1. orthorhombic BiCoO<sub>2</sub>S (space group Pmm2): LDA+U (remark: not the ground state) density of states within about 0.2 eV of the Fermi level 0.310 states/eV per atom, spin polarisation near the Fermi level -29.97 %, largest spin moment on one atom 1.982 μB